Crystal, Space group, Theory, Incompressibility [GPa]
SrMgIn₃, F222, hybrid DFT (HSE06), 40
CuHg₂AlSe₄, I-4, DFT-PBEsol, 61
Pb₂SrCaTe₄, P2/m, MACE-MPA-0 (machine-learned potential), 36
Sr₃PdCu, P2₁/m, DFT-PBEsol, 25
HfZrSe4I4, P1, PET-OMat-S+D3(BJ) (machine-learned potential), 21
Hf4Ti2SiGe3, Amm2, DFT (r2SCAN), 147
Sc₈TaSbS₄, Amm2, DFT (r2SCAN), 82
Na₂CrO₄ (sodium chromate), I-42m, PET-OMat-S (machine-learned potential), 27
NbVInC, P-3m1, PET-OMAD-S (machine-learned potential), 148
HfZrNb₄Al₈, P4/mmm, SevenNet-0 (machine-learned potential), 124
Ta₇W, P-4m2, EAM (force field), 183
MgZr₃Sc₃Sn, Pm, PET-OMat-S (machine-learned potential), 73
Al₃GaTi₂O₁₀, Cm, MACE-MPA-0 (machine-learned potential), 168
Ca₃SO₅, Imm2, HISS, 78
Y₃CuZn₂, P4/mmm, PET-OMAD-S (machine-learned potential), 63
Cu₂CdIn₂Se₅, Cm, DFT-PBEsol, 60
Sr₆Te₃S₂Se, C2, MACE-MPA-0 (machine-learned potential), 36
Ti₅Ru₆As, Immm, MACE-MPA-0 (machine-learned potential), 241
MoCoGe, Pnma, DFT-PBEsol, 244
Fe₃As, Pm-3m, MACE-MPA-0 (machine-learned potential), 125
Fe₂Pt₂Cu₃Ni₃, Pm, MACE-MPA-0 (machine-learned potential), 171
Fr2Na3Br5, C2/m, PET-MAD-S 1.6 (machine-learned potential), 15
Zr₂Ti₂PdAu, I-4m2, PET-OMat-S (machine-learned potential), 120
SrLaAgIn, F-43m, SevenNet-l3i5 (machine-learned potential), 40
orthorhombic perovskite yttrium indium oxide, -, SevenNet-l3i5 (machine-learned potential), 145
Ta₄Nb₄Pb, Imm2, SevenNet-0 (machine-learned potential), 156
MoIr2Al, P4/mmm, PET-OMAD-S (machine-learned potential), 269
HfZr₅Al₂N₂, Amm2, PET-OMAD-S (machine-learned potential), 126
CsKS2, P-62m, PET-OMAD-S (machine-learned potential), 18
SrPtAuAl5, Imm2, DFT-PBEsol, 89
LaHfAu₂Ga₂, P-6m2, MACE-MPA-0 (machine-learned potential), 93
LaPt₄, I4/mmm, DFT-PBEsol, 170